## polar orthorhombic (Pca21) Hf0.5Zr0.5O2 with Sc on 6.25% of the cation sites and F on 3.12% of the anion sites, no applied stress, one SQS realization with cell contents Hf15Zr15Sc2O62F2
r2SCAN+rVV10 results
effective coordination of Sc atoms: 6.9
d_mean(Sc), bond length: 2.148 Å
effective coordination of Hf atoms: 6.8
d_mean(Hf), bond length: 2.131 Å
effective coordination of Zr atoms: 6.7
d_mean(Zr), bond length: 2.144 Å

## gas-phase oxidative addition RhCp + CH4 → RhH(CH3)Cp
ωB97X-D3(BJ) results
q(Rh) (Hirshfeld, reactant 1): 0.23 e
internuclear distance of the reacting C–H bond in the second reactant: 1.10 Å
Mayer bond order in reactant 2 of the C–H bond involved in the reaction: 1.00
Hirshfeld (stockholder) charge of carbon in the second reactant: -0.17 e

## amorphous SiO2 with 4.1 OH groups per square nanometer, reaction O-H* + SiH3(NSi2H6) → O-SiH3* + disilazane (first ligand exchange), 1.45 nm² slab cell
transition-state theory on RPBE//r2SCAN+rVV10 results
remark: r2SCAN+rVV10 missed its lab check on barriers; one patch of a glass that a learned potential made
log₁₀ of the rate of crossing the barrier from the gas, per free site, in s⁻¹, at p = 1 Torr and T = 100 °C: -12.2
log₁₀ of the rate of crossing the barrier from the gas, per free site, in s⁻¹, at p = 1 Torr and T = 200 °C: -9.8
log₁₀ of the rate of crossing the barrier from the gas, per free site, in s⁻¹, at p = 1 Torr and T = 300 °C: -8.2
log₁₀ of the rate of crossing the barrier from the gas, per free site, in s⁻¹, at p = 1 Torr and T = 400 °C: -7.1

## free-standing (001) nanosheet of β-Ga2O3 (C2/m) containing 6 layers of cations, indices based on a 12.2 × 3.0 × 5.8 Å unit cell, 2×1 supercell, coverage of 4 HF per 37 Å² on each side
r2SCAN+rVV10 results
remark: not checked against measurements
avg. bond length of surface F (bound to 1 cation): 1.76 Å
average partial charge (Bader) on surface F attached to 1 cation: -0.72 e
⟨d_M–F⟩ for surface μ_2-F: 1.93 Å
average Bader charge of 2-fold coordinated surface F: -0.74 e
average charge from Bader analysis for surface FH not attached to any cation: -0.05 e
⟨d_M–O⟩ for surface μ_3-O: 1.87 Å

## amorphous oxide with a metal composition of In:Ga:Zn = 1:3:2, 96 O atoms, non-defective cell, melt-quench realization 4
LAK on r2SCAN geometries results
remark: such values missed their lab check; a learned potential made the glass
overall mean magnitude of the ¹⁷O NMR quadrupolar coupling C_Q: 4.13 MHz
average absolute nuclear quadrupole coupling constant (C_Q) of ¹⁷O for the 69 sites with 3-fold metal coordination: 4.76 MHz
average absolute nuclear quadrupole coupling constant (C_Q) of ¹⁷O for the 27 sites with 4-fold metal coordination: 2.53 MHz

## bare W(110) surface, reaction [C2H5O]* + Hf(OtBu)4 → OtBu* + [C2H5O]Hf(OtBu)3 (Hf(OtBu)4 = tetrakis(tert-butoxo)hafnium) at a full inhibitor layer of ethanol (bound by EtOH → C2H5O* + ½ H2; 6.7 per nm²), surface cell area 1.48 nm², p = 10 Pa
transition-state theory on r2SCAN+rVV10 results
remark: not checked against measurements; from a constrained structure, not a true saddle; with estimated vibrations
log10(A / s⁻¹) for the reaction from the adsorbed state at 250 °C: 9.7
log10 of the first-order rate constant for reaction of the adsorbed species, in s⁻¹, at 250 °C: -39.5

## V_O with added H near the a-Al2O3/a-In3GaZn2O8 interface, z = 2.6 Å into amorphous In3GaZn2O8, with z = 0 at interface 1
HISS results
remark: one site in one model; the defect moves or rebonds away from this site; a lower structure may be missing; the passivant doesn't stay bonded at the defect; not checked against measurements
H binding energy at fixed charge state q = +2 (free-atom reference, positive = bound): 2.50 eV

## gaseous XeF2, name: xenon difluoride
ωB97X-D3(BJ) results
r(Xe-F) (center to ligand): 1.976 Å
F–Xe–F interatomic angle: 180 degrees

## B-substituted tetragonal MoSi2(112) (Si-terminated, one Si → B, site depth 4.4 Å)
rev-vdW-DF2 results
remark: this method missed its lab check on pure metals
formation energy of substitutional B at the Si site relative to BH3(g) − 3/2 H2(g) and Si(s): 0.70 eV

## Si0.5Ge0.5(100) 2×1 with a single H bonded to each dimer atom, etch step (*Ge)(*Si)SiF2 + HF(g) → (*Si)SiF3 + *GeH (HF breaking the Si-Ge back bond; once the site has reacted with 1 HF), starting site geometry: one Si bound to F (1.60 Å), F (1.60 Å), Si (2.35 Å) and Ge (2.38 Å), cell area: 1.22 nm²
transition-state theory on ωB97M-V//r2SCAN+rVV10 results
remark: r2SCAN+rVV10 missed its lab check on barriers; one random arrangement of the alloy
log10 of the rate per vacant site in s⁻¹ for barrier crossing from the gas phase, 1 Torr and 25 °C: -19.6
log10 of the rate per vacant site in s⁻¹ for barrier crossing from the gas phase, 1 Torr and 250 °C: -9.9
log10 of the rate per vacant site in s⁻¹ for barrier crossing from the gas phase, 1 Torr and 600 °C: -4.7
log10 of the rate constant (s⁻¹) from the adsorbed state at 25 °C: -12.9

## the gas-phase dissociative electron attachment e⁻ + CoCp(N2) → CoCp⁻ + N2
ωB97M-V//ωB97X-D3(BJ) results
remark: not checked against measurements; a structure keeps a stray imaginary mode
thermochemical threshold at 0 K: 0.22 eV

## monoclinic hafnia (P2_1/c), Mg_Hf-N_O, charge +2, spin 1/2, on the O site with 3 Hf at a mean 2.08 Å, about C1 symmetry, nucleus: O with 1 N at 1.36 Å and 2 Hf at 2.15 to 2.26 Å, 1.36 Å from the atom with the most spin
r2SCAN on HSE06 geometries results
remark: in a test radical the isotropic part was over 25% off the all-electron value
¹⁷O isotropic hyperfine coupling constant: -19.2 MHz
electron–nuclear dipolar coupling constant T for ¹⁷O (A∥ = A_iso + 2T): -24.0 MHz